We ran LDA on Hf2Ta3 (space group C2/m) and found that its shortest distance between two atoms is 2.775 Å.
When the (11-20) surface of wurtzite GaP (space group P63mc) (7.8 Å film) is calculated with GGA-PBE, the surface energy is 0.6 J/m2. When GaP (zinc-blende, F-43m) is measured, the surface energy is 1.9 J/m² ((110) face).
We ran LDA on an InAlNSb(11-20) slab (space group R3m) (7.7 Å slab) and found that its mean distance to the nearest neighbour is 2.098 Å, its distance between the film's outermost nuclei is 7.233 Å and its shortest distance between two atoms is 1.795 Å.
When a beta-Si3N4(0001) slab (4.4 Å slab) is calculated with GGA-PBE, the ionization energy is 5.8 eV.
We ran LDA on Li on the Fe site in a sheet of FeS (25% Li doping) and found that its work function is 5.0 eV.
We ran WC on a (111) surface slab of Pt (≈9-Å-thick layer) and found that its work function is 5.8 eV.
We ran GGA-PBEsol on a PbGeSSe(100) slab (space group Pmn2_1) (4.0 Å slab) and found that its surface energy is 0.3 J/m2.
When a neutral missing C atom (next to 6 Ta) in ZrTa3C4 (space group Pm-3m) (simulation box of 32 atoms) is calculated with GGA-PBEsol, the mean outward shift of the defect site's first shell of neighbours is 0.125 Å and the largest shift of a host atom is 0.125 Å.